Computed values

Task: estimate the PBE+D3(BJ) result for the (101̄0) surface plane of wurtzite AlN (10.8 Å thick film) (remark: doubtful: it includes the strain energy of another functional's geometry).
Answer: surface energy 2.5 J/m²

Q: What does DFT-PBE give for a Sb substitutional on Ge (site 5 of 5) in Ge₅Si₇ in P1, no. 1 (substituted fraction x = 1/10)?
A: The theoretical widest gap in the density of states around EF is 0.249 eV and the theoretical gap between the highest occupied and lowest unoccupied levels is 0.000 eV.

Q: What does DFT-PBE give for the (111) surface of bcc Fe in Im-3m (7.2 Å film)?
A: The WF is 3.6 eV.
When it is measured, the work function is 4.81 eV (bcc, single crystal, (111) face, photoemission).

Q: What does DFT (LDA) give for CdZn5TeS2Se3 in Cm?
A: The conduction-band effective mass is 0.11 m_0.

Q: What does PBEsol+U give for La2FeAlO6 in R-3?
A: The theoretical widest gap in the density of states around EF is 2.240 eV and the theoretical gap between the highest occupied and lowest unoccupied levels is 2.240 eV.

Q: What does PET-OMat-S (machine-learned potential) give for a Ta substitutional on vanadium in NbVN₂ in Pmm2, no. 25 (substituted fraction x = 1/8)?
A: The ΔE_sub is -0.2 eV.

Q: What does DFT-PBEsol give for RuNiAl₂ in P4/mmm, no. 123?
A: The c13 is 127.3 GPa, the c33 is 334.1 GPa and the c44 is 115.5 GPa.

Q: What does DFT-PBE give for the (101̄0) surface plane of NiAs-type CrSb (3.5 Å thick film)?
A: The magnetic moment is 1.6 μB/atom.

Q: What does PBE+D4 give for wurtzite CdS?
A: The theoretical minimum direct energy gap is 1.101 eV.
As measured, CdS (P63mc) has a band gap of 2.42 eV (hexagonal).

Task: estimate the PBEsol+U result for the (0 0 1) surface plane of Ba₂CuO₃ in Immm, no. 71 (19.4 Å thick film) (remark: doubtful).
Answer: DOS within ~0.2 eV of EF 0.118 states/eV per atom

Q: What does DFT (LDA) give for the (1 1 0) surface plane of TiVSi₄ in F222, no. 22 (4.0 Å thick film)?
A: The surface energy is 2.2 J/m².

Q: What does r2SCAN+rVV10 give for a sheet of CdI2-type FeBr2 in P-3m1 (5 layers)?
A: The theoretical band gap Eg is 0.0 eV.